Compound & Case & Method & Remark & Result \\
\hline
water impurity in amorphous In$_2$O$_3$ (one extra H2O, in molecular form or as two OH groups) & at a site beside a void where it rests at charge 0 as two hydroxyls, with O bonded to In at 2.16 Å, In at 2.29 Å, In at 2.31 Å, and O bonded to In at 2.12 Å, In at 2.24 Å, In at 2.63 Å, Fermi level at the conduction band minimum, against water vapour & DD-PBE0 & a learned potential made the glass; not checked against measurements, and a related check on crystals missed; without dispersion; one site in one model & ΔE$_f$ (charge 0) -1.48 eV \\
one added water molecule (whole or as two hydroxyls) in amorphous In-Ga oxide (In:Ga = 2:1) & at a site beside a void where it rests at charge 0 as two hydroxyls, with O bonded to Ga at 1.86 Å, In at 2.16 Å, and O bonded to Ga at 1.87 Å, In at 2.17 Å, Fermi level at the conduction band minimum, against water vapour & hybrid DFT (HSE06) & a learned potential made the glass; not checked against measurements, and a related check on crystals missed; without dispersion; one site in one model & ΔE$_f$ (charge 0) -0.65 eV \\
CHCHCCH2O adsorbed on Ru(10-11) & - & rev-vdW-DF2 & this method missed its lab check & ΔE$_f$ (vs. CH$_4$(g), H$_2$O(g), H$_2$(g)) 2.75 eV \\
cyclo[CCCHCHCH] adsorbed on Co/Si-terminated CoSi(100) precovered with 16.2 Si per nm² & A = 1.17 nm² & r²SCAN+rVV10//rev-vdW-DF2 & the same calculation in rev-vdW-DF2 missed its lab check on clean surfaces; the surface itself rearranges; the layer rearranges into a lower form than its reference; the layer is metastable; the slab's lower magnetic state isn't used & formation energy relative to CH$_4$(g) and H$_2$(g) 5.59 eV; adsorption energy penalty vs. the clean surface (positive = weaker binding) -1.20 eV \\
adsorbed CHOH on Mo(110) (cyclopentadienyl precoverage 2.3 nm⁻²) & A = 1.75 nm² & RPBE//rev-vdW-DF2 & the same calculation in rev-vdW-DF2 missed its lab check on clean surfaces & ΔE$_f$ (vs. CH$_4$(g), H$_2$O(g), H$_2$(g)) 1.98 eV \\
SiH2F adsorbed on Si-terminated PtSi(011) (axes b < a < c) & - & r²SCAN+rVV10//rev-vdW-DF2 & the same calculation in rev-vdW-DF2 missed its lab check & ΔE$_f$ (vs. HF(g), SiH$_4$(g), H$_2$(g)) -2.17 eV \\
a-Al$_2$O$_3$/a-InGaZn$_4$O$_7$ interface with a nearby oxygen vacancy & 5.0 Å deep in a-InGaZn$_4$O$_7$ from interface 2, bonded to 1 Ga, 3 In and 1 Zn, for E$_F$ at the valence band edge of a-InGaZn$_4$O$_7$ and O$_2$ molecules as the reservoir & hybrid DFT (HSE06) & one site in one model; not checked against measurements & ΔE$_f$, charge state +1 0.82 eV; ΔE$_f$, charge state 0 3.11 eV \\
F_i defect in amorphous In-Ga oxide, cation ratio In:Ga = 3:1 & fluoride site in the -1 state, F bound to 2 In (2.20, 2.25 Å), E$_F$ at the CB edge, ref. ½F$_2$ & hybrid DFT (HSE06) & a learned potential made the glass; not checked against measurements; one site in one model & ΔE$_f$ (charge -1) -2.94 eV \\